Simulation summary

[r2SCAN] La2Ni3ZnSi4 (P-4m2, no. 115): mean interband ε2 from 800 to 2500 nm = 25
[r2SCAN] Hf3AlB4 (Pmmm, no. 47): mean interband ε2 from 800 to 2500 nm = 29
[r2SCAN] Ba2SrAl2Ge2 (Immm, no. 71): mean interband ε2 from 800 to 2500 nm = 10
[r2SCAN] Au2TiAl (P4/mmm, no. 123): mean interband ε2 from 800 to 2500 nm = 23
[r2SCAN] HfPdZnAl (F-43m, no. 216): mean interband ε2 from 800 to 2500 nm = 13
[r2SCAN] LaY2Pd2Al7 (R-3m, no. 166): mean interband ε2 from 800 to 2500 nm = 31
[r2SCAN] IrZn2 (Cmcm, no. 63): mean interband ε2 from 800 to 2500 nm = 21
[r2SCAN] CaFe2Al9 (P6/mmm, no. 191): mean interband ε2 from 800 to 2500 nm = 26
[r2SCAN] Pd3Au2Bi (P-3m1): mean interband ε2 from 800 to 2500 nm = 32
[r2SCAN] Sc3AuGa5 (P-62m, no. 189): mean interband ε2 from 800 to 2500 nm = 22
[r2SCAN] YIrAl5 (P4/mmm): mean interband ε2 from 800 to 2500 nm = 23
[r2SCAN] Ca2HfTaAs4 (P2/m, no. 10): mean interband ε2 from 800 to 2500 nm = 12
[r2SCAN] In2TiTa2S6 (C2/m): mean interband ε2 from 800 to 2500 nm = 13
[r2SCAN] LaGaGe (Cc, no. 9): mean interband ε2 from 800 to 2500 nm = 36
[r2SCAN] Pt5CdAs (P4/mmm): mean interband ε2 from 800 to 2500 nm = 43
[r2SCAN] Zr5Zn4Al (P4/mmm, no. 123): mean interband ε2 from 800 to 2500 nm = 31